formula  system  method  remark  initial-state ΔBE(In 1s) vs. the In mean in the defect-free film [eV]  In 1s binding energy shift without final-state effects, relative to the same atom in the absence of the defect [eV]
low-density amorphous InGaZnO4 (4.75 g/cm³)  In atom (bonded to 5 O; 3.79 Å from the defect) at an O vacancy holding one H (charge -1; as H on metal; the missing O was bonded to 1 In, 2 Ga and 1 Zn; nearest metals Ga at 1.9 Å, Ga at 2.2 Å, In at 2.3 Å, Ga at 2.9 Å and Zn at 3.0 Å)  r2SCAN  not checked against measurements; a learned potential made the glass; metals trap two of the electrons, and in HSE06 such forms are almost never as stable as charge +1; without the cell's charged background, about 0.2 eV higher per unit of positive charge; with the core hole its sign may differ  -0.30  -0.47